Simulation summary

* antipolar orthorhombic Pbca HfO2 with a scandium cation fraction of 6.25% and a compensating oxygen-vacancy concentration of 1.56% of O sites, lattice-matched to the polar phase's (111) plane under -2% biaxial strain, own minimum-energy orientation, cation disorder from a single Hf30Sc2O63 SQS: r²SCAN+rVV10 mean qB(Sc) 2.11 e, mean qB(Hf) 2.72 e, mean qB(O) -1.36 e